First-principles data

## NiZr4S8 in C2/m, No. 12
r2SCAN results
V/N: 20.4 Å³/atom

## CsGaSe2 in C2/c, No. 15
PBE results
calculated direct gap Eg^dir: 2.39 eV

## Cs2Ag2ZrS4 in C222, No. 21
HSEsol results
V/N: 28.4 Å³/atom

## Ni3ZnAl2 in P-3m1, No. 164, spin-paired calculation
r2SCAN results
V/N: 11.7 Å³/atom